Simulation summary

a-InGaZnO4 (cooling rate 3 K/ps), O atom (bonded to 2 Ga and 1 Zn; 2.52 Å from the defect) at an O vacancy (charge 0; the missing O was bonded to 3 Ga; nearest metals Ga at 1.7 Å, Ga at 1.9 Å, Ga at 2.4 Å, Ga at 2.8 Å and Zn at 3.3 Å) | LAK on r2SCAN geometries (remark: such values missed their lab check; a learned potential made the glass) | ¹⁷O C_Q: 4.27 MHz
reaction between surface-bound IrCl(CO)3 and Al that leaves Ir(CO)3 and AlCl adsorbed on an IrAl(110) surface terminated by both aluminum and iridium | harmonic transition-state theory on RPBE//rev-vdW-DF2 (remark: only an estimate, as no saddle converged) | log10 k_fwd (s⁻¹ per site, unit coverages) at 200 °C: 13.0 | log10 k_fwd (s⁻¹ per site, unit coverages) at 300 °C: 13.1 | log10 k_fwd (s⁻¹ per site, unit coverages) at 400 °C: 13.1 | log10 of the reverse rate constant in s⁻¹ at 300 °C, per site at unit coverages: -7.1